First-principles data

| Formula | Theory | Hirshfeld charge on Ir in the product [e] |
|---|---|---|
| vapor-phase conversion of Ir(CH2CHCH2)(CO)3 into Ir(CH2CHCH2)(SiH2Cl)Cl(CO)3 via SiH2Cl2 oxidative addition | ωB97X-D3(BJ) | 0.10 |